In_6 cluster on low-cristobalite SiO2(101) with 4.9 single silanol groups per square nanometre, lowest-energy geometry found, no chemical reaction with the support by PBEsol (remark: the same calculation in r2SCAN+rVV10 missed its lab check; a larger cell may hold a lower, longer shape) => energy cost of dividing into two surface-bound clusters with 4 and 2 atoms 2.67 eV
monolayer MoS2 with an adsorbed Ir_6 cluster, lowest-energy geometry found, no chemical reaction with the support by PBEsol (remark: the same calculation in r2SCAN+rVV10 missed its lab check; rests on an intact structure that is metastable against reacting with the surface) => energy cost of dividing into two surface-bound clusters with 4 and 2 atoms 2.58 eV, energy cost of dividing into two surface-bound clusters with 3 and 3 atoms 3.17 eV
a 6-atom Rh cluster on monolayer MoSe2, lowest form found, unreacted with the surface by r²SCAN+rVV10 (remark: this method missed its lab check; rests on an intact structure that is metastable against reacting with the surface) => energy cost of dividing into two surface-bound clusters with 4 and 2 atoms 2.35 eV, energy cost of dividing into two surface-bound clusters with 3 and 3 atoms 3.08 eV
6-atom Ru cluster on the TiN(111) surface terminated with a monolayer of O substituting for the next N layer, lowest-energy geometry found, no chemical reaction with the support by PBEsol (remark: the same calculation in r2SCAN+rVV10 missed its lab check; rests on an intact structure that is metastable against reacting with the surface; an idealized termination) => energy cost of dividing into two surface-bound clusters with 4 and 2 atoms 5.19 eV